Calculated properties

| Compound | Space group | Case | Method | Result | measured |
|---|---|---|---|---|---|
| wurtzite BN | - | As_{B}, 1 out of 36 | GW (G₀W₀@r2SCAN) | theoretical largest energy gap near the Fermi level 3.459 eV; theoretical energy gap between occupied and unoccupied states 2.358 eV | undoped BN (hexagonal (α-BN), P63/mmc): band gap 6.0 eV (approximate) |
| PdCu2Au2 | C2/m | - | PET-OMAD-S (machine-learned potential) | B_0 167 GPa | - |
| Bi2CdSn(110) surface | I-42d, tetragonal | t_film = 7.1 Å | r²SCAN | mean nearest-neighbour (NN) spacing 2.892 Å; film thickness (nucleus to nucleus) 5.544 Å; shortest interatomic distance d_min 2.852 Å | - |
| Cl4MgTl2 | C2/m, monoclinic | - | r²SCAN | electron effective mass m* 0.78 m_e | - |
| Al4Ni3Pt(100) surface | I4/mmm, tetragonal | t_film = 10.3 Å | r²SCAN | density of states within about 0.2 eV of the Fermi energy 0.494 states/eV per atom | - |
| N2TiVZr6 | Cm, monoclinic | - | PET-OMat-S (machine-learned potential) | mean atomic volume 18.0 Å³/atom | - |
| Ca4BiAsO | Cmcm | - | SevenNet-l3i5+D3(BJ) (machine-learned potential) | enthalpy of formation -1.67 eV atom⁻¹ | - |
| AlAuNiZr | P-6m2, hexagonal | neutral V_{Au}, 32-atom host supercell, chemical potentials taken from the elemental phases | GGA-PBEsol | E_form 2.21 eV | - |